Simulation summary

HfZrCu [I4mm]
functional: r2SCAN
enthalpy of formation: -0.14 eV/atom

LaZrF$_{7}$ [P2$_{1}$, no. 4]
functional: HSE06
calculated E$_{g}$^dir: 8.60 eV

MnCl3 [R3]
functional: r²SCAN+rVV10, averaged at 300 K
mean hole effective mass m$_{h}$*: 22.67 m0

HgAs$_{2}$O$_{6}$ [P-31m, no. 162]
functional: r2SCAN
ε$_{elec}$ from r2SCAN: 4.30

zincblende aluminum antimonide, carriers: holes
functional: PBEsol, with the gap widened to HSE06's
optical dielectric constant ε$_{∞}$ with the gap opened to match HSE06: 10.6
ε$_{static}$ (E$_{g}$ widened to the HSE06 value): 11.9

Li$_{5}$OBr$_{3}$ [Immm, no. 71]
functional: PBEsol
static dielectric constant ε$_{0}$: 15.9

Sb$_{12}$B$_{2}$O$_{21}$ [P1, no. 1]
functional: r2SCAN
calculated Kane energy parameter of the lowest vertical band-to-band transition: 0.31 eV

HgCdTi2O6 [Pmn21]
functional: r2SCAN
calculated Kane energy parameter of the lowest vertical band-to-band transition: 0.07 eV